{"compound": "Sr3Cd2As2Se2", "space_group": "No. 58", "system": "V_Se^0 defect, under selenium-rich conditions", "method": "r2SCAN+rVV10", "energy of formation [eV]": 3.55}
{"compound": "CaO2", "space_group": "I4/mmm", "method": "HSE06", "calculated bandgap energy [eV]": 5.04}
{"compound": "CuMg4O5", "space_group": "No. 87", "method": "r2SCAN+rVV10", "magnetization M [μB per atom]": 0.00}
{"compound": "Ti3Cu4Sn4", "space_group": "I-42m", "method": "r2SCAN", "ρ_calc [g/cc]": 6.80, "signed distance to the hull of all other phases (positive above) [meV/atom]": 39, "cohesive energy per atom [eV/atom]": 4.02}
{"compound": "SnSiS4", "space_group": "I-4", "method": "r2SCAN", "magnetization M [μB per atom]": 0.00}
{"compound": "Sr14Ni7O27", "space_group": "No. 143", "system": "V_O^0 defect, under oxygen-rich conditions", "method": "r2SCAN", "energy of formation [eV]": 1.53}
{"compound": "Sc2Hf2Hg2InB8", "space_group": "No. 156", "method": "r2SCAN", "ρ_calc [g/cc]": 8.98, "cohesive energy per atom [eV/atom]": 5.57, "total density of states (TDOS) at E_F [per eV per atom]": 0.199}
{"compound": "Li2Sr2Mg2SiTe3", "space_group": "No. 164", "method": "DD-r2SCANH with spin-orbit coupling", "excess of the smallest direct bandgap over the fundamental bandgap at the DD-r2SCANH level [eV]": 0.89}
{"compound": "Zr4Tl2C2N", "space_group": "No. 164", "method": "r2SCAN", "remark": "the magnetic order is undecided", "largest local moment [Bohr magnetons]": 0.07, "spontaneous magnetization [T]": 0.04, "absolute spin polarisation at the Fermi level [%]": 25}
{"compound": "TiAl12(0001) slab", "space_group": "No. 176", "method": "r2SCAN", "r2SCAN energy change on adsorption of N2 without dissociation [eV]": -0.76}
{"compound": "Ce6UO15", "space_group": "P3m1", "method": "r2SCAN", "E_form [eV/atom]": -3.60}
{"compound": "K2CaSiO4", "space_group": "No. 29", "method": "r2SCAN", "calculated bandgap energy [eV]": 4.36}
{"compound": "Tb4Al13", "space_group": "No. 229", "method": "r2SCAN", "remark": "4f levels left out", "calculated bandgap energy [eV]": 0.00}
{"compound": "Pb3SnTe4", "space_group": "No. 25", "method": "r2SCAN+rVV10", "magnetization M [μB per atom]": 0.00}
{"compound": "Ba2Sc6C3Te6", "space_group": "P-31m", "method": "r2SCAN", "ρ_calc [g/cc]": 5.41, "signed distance to the hull of all other phases (positive above) [meV/atom]": 322, "cohesive energy per atom [eV/atom]": 4.81, "total density of states (TDOS) at E_F [per eV per atom]": 0.22}
{"compound": "B25C6N25", "space_group": "No. 8", "method": "HSE06", "magnetization M [μB per atom]": 0.00}
{"compound": "InAl4N5", "space_group": "No. 82", "method": "HSE06", "Heyd–Scuseria–Ernzerhof (HSE06) bulk modulus B [GPa]": 197, "modulus of rigidity from HSE06 [GPa]": 112, "Young's modulus calculated with HSE06 [GPa]": 283}
{"compound": "Ge39TcTe8Se32", "space_group": "No. 1", "method": "r2SCAN", "shear modulus G [GPa]": 17, "modulus of elasticity [GPa]": 39}
{"compound": "warwickite-type MgInO(BO3)", "method": "r2SCAN", "V/N [Å³ per atom]": 10.6}
{"compound": "Sc5ZrN4(001) slab", "space_group": "No. 12", "method": "r2SCAN", "γ_surf [J/m2]": 1.81}
{"compound": "ThSiS4", "space_group": "No. 88", "method": "PBEsol", "calculated minimum direct band gap [eV]": 1.43, "calculated E_gap with SO coupling [eV]": 1.14}
{"compound": "RbRuF4", "space_group": "Amm2", "method": "HSE06", "calculated bandgap energy [eV]": 2.28}
{"compound": "RhPt6Ge", "space_group": "I-42m", "method": "r2SCAN", "ρ_calc [g/cc]": 18.56, "cohesive energy per atom [eV/atom]": 5.55, "total density of states (TDOS) at E_F [per eV per atom]": 1.069}
{"compound": "LiTi4S8", "space_group": "F-43m", "method": "PBEsol", "ρ_calc [g/cc]": 3.14, "signed distance to the hull of all other phases (positive above) [meV/atom]": 42, "total density of states (TDOS) at E_F [per eV per atom]": 0.44}